First-principles data

Q: What does r²SCAN+rVV10 give for a single H2O molecule on a suspended graphene membrane with a nanopore left by one missing six-membered ring and 6 oxygen atoms replacing the rim carbons (in the physisorbed state)?
A: The largest displacement of an atom of the sheet is 0.02 Å and the net spin moment is 0.00 μB.

Q: What does r²SCAN + harmonic transition-state theory give for V_O near the a-SiO2/a-InGaZnO4 interface, model 2 (5.4 Å into the amorphous SiO2 from interface 1, total charge +1, reaction: Si-H-Si → Si-Si + H on a nearby anion) (remark: one path at one site in one model; only H's modes are counted; no tunnelling; not checked against measurements)?
A: The kinetic isotope effect on the forward rate, hydrogen over deuterium (at 125 °C) is 2.1 and the kinetic isotope effect on the forward rate, hydrogen over deuterium (at 400 °C) is 1.7.

Q: What does ωB97M-V/SMD//B3LYP-D4 give for the fifth intermediate in the aqueous cleavage of the Si-N bond of Si(NH2)2(OH)-NHSiH3 (a cluster model of silicon nitride) by acetic acid (3 further explicit waters, etchant at 1 mol/L, associative path; at this point: adduct)?
A: The Si-N Wiberg bond order (bond to the leaving group) is 0.48, the intrinsic atomic orbital charge on the central Si is 1.75 e and the intrinsic atomic orbital charge on the leaving N is -0.96 e.

Q: What does PBEsol ΔSCF on r²SCAN+rVV10 geometries give for a C atom (bonded to 2 C and N) of intact adsorbed aniline on clean amorphous InGaZnO4 surface (surface coverage 0.86 nm⁻²) (remark: not checked against measurements; one small patch, and a learned potential made the glass)?
A: The core-level C 1s binding-energy shift (relative to C bonded to N and 2 C in gaseous aniline) is 0.64 eV.

Task: estimate the DFT (PBEsol) result for the band of the Si-H stretch of SiH bonded to three Si (3 modes per cell) at the reacting site before the step Cl* + H* → HCl(g) (at two bonded surface atoms (Si-Cl and Si-H)) on Si(110) slab with H atoms on the remaining surface sites (1.3 nm² per periodic cell).
Answer: mean length of the stretching bonds 1.506 Å

Task: estimate the rev-vdW-DF2 result for CH on O-precovered Ir(111) (7.8 O/nm²) (slab cell with a surface area of 1.03 nm²) (remark: this method missed its lab check on clean surfaces).
Answer: formation energy (against CH4(g) and H2(g)) 1.41 eV and change in adsorption energy from the clean surface (positive if weaker) 1.00 eV

Q: What does scalar-relativistic r²SCAN give for an isolated pair of neutral Ge and Re atoms (lowest electronic state found, classical scattering by the repulsive part of the potential, Re striking Ge at rest, by laboratory energy) (remark: not checked against measurements)?
A: The nuclear stopping cross section (at 356 eV) is 663 eV Å², the nuclear stopping cross section (at 1069 eV) is 1270 eV Å², the nuclear stopping cross section (at 3564 eV) is 2410 eV Å² and the nuclear stopping cross section (at 10691 eV) is 4080 eV Å².

Q: What does HISS give for a vacancy of O next to a vacancy of O in bixbyite In2O3 (space group Ia-3) (net spin 1 μB at charge +3 and 0 μB at charge +2, in a metastable form at charge +3) (remark: one charge is never the lowest (negative U); the pair isn't bound at some charges)?
A: The mass-weighted displacement ΔQ between the charge states (+3/+2) is 3.17 amu^½ Å and the largest displacement of an atom between the charge states (+3/+2) is 0.25 Å.

Q: What does r²SCAN + T-matrix and Boltzmann transport give for a Pb dopant on an Al site in sapphire (Al2O3) (1E20 defects/cc, defect charge +1, free-carrier scattering off) (remark: this method missed its lab check on dopants that give free carriers; the defect's scattering is probably a little low; may not be converged in the phonon mesh)?
A: The lattice thermal conductivity at 300 K (perpendicular to c) is 25.4 W/(m K) and the lattice thermal conductivity at 300 K (along c) is 26.5 W/(m K).

Q: What does PBEsol ΔSCF on r²SCAN+rVV10 geometries give for a surface O atom (bonded to Ti, and to Hf of the adsorbate; 0.2 Å below the adsorbate-free surface's top heavy atom) beside the adsorbed product of the step O-H* + HfCl4 → O-HfCl3* + HCl on surface-hydroxylated anatase TiO2(001) (4.7 OH_t/nm²) (surface coverage 0.78 nm⁻²) (remark: its lab check passed, but had no case like this; the real surface's full reconstruction is left out; the product may have lower forms)?
A: The core-level O 1s binding energy (from the vacuum level of the adsorbate-free surface, calibrated to one measured line) is 535.73 eV and the core-level O 1s binding-energy shift (relative to the substrate's own line) is 0.05 eV.

Task: estimate the CCSD(T)//ωB97X-D3(BJ) result for gaseous ZrFCl3 (name: trichlorofluorozirconium).
Answer: vertical ionization energy 12.10 eV

Task: estimate the HSE06 hybrid DFT result for Mg in place of In close to the boundary between an amorphous Al2O3 film and the underlying bixbyite-structure In2O3(001) (3.8 Å away from interface 1, within the bixbyite In2O3) (remark: one site in one model; shallow levels aren't counted).
Answer: stable charge with the Fermi level at the VBM of bixbyite In2O3 1 e and stable charge with the Fermi level at the CBM of bixbyite In2O3 -1 e